DFT results

formula  symmetry  system  functional  remark  result
Ag8Al  I4/mmm  -  EAM (force field)  -  bulk modulus B0 100 GPa
LiSrHfNbO6  F-43m  -  SOGGA11  -  E_form -2.5 eV atom⁻¹
ScC2  C2/m  -  r2SCAN meta-GGA  -  electronic density of states near the Fermi level (within about 0.2 eV) 0.090 states/eV per atom
Ag4TeO4S  P213  at 10 GPa  GGA-PBEsol  -  CBM effective mass 0.34 m_e
Ba2TaO4  I4/mmm  +1.6% [001] uniaxial strain, lateral dimensions fixed  MACE-MPA-0 (machine-learned potential)  -  strain energy Es 1.129 meV atom⁻¹; uniaxial normal stress (compression negative) 1.179 GPa
Mn3Fe2Co2  Cm  -  MEAM (force field)  -  min. optical phonon freq. at Γ (imag. as negative) 46.52 cm^-1
LiVOsSn  F-43m  -  PET-OMAD-S (machine-learned potential)  -  bulk modulus B0 166 GPa
Ge2S3H2  R-3  -  DFT-LDA  -  computed band-gap energy 2.3 eV
CrIrGa  P3m1  -  MACE-MPA-0 (machine-learned potential)  -  min. optical phonon freq. at Γ (imag. as negative) 88.14 cm^-1
CdGaPSe  R3m  -  GGA-PBEsol  -  CBM effective mass 0.06 m_e
ZrNb2WC4  R3m  -  GGA-PBEsol  without LO-TO splitting  highest optical phonon frequency at Γ 663 cm^-1
C10H10Cl4N2Pt  C2/m  at 1.5 GPa  r²SCAN+D3(BJ)  -  longest H bond length in the first coordination shell 1.081 Å; ΔV/V0 -6.157 %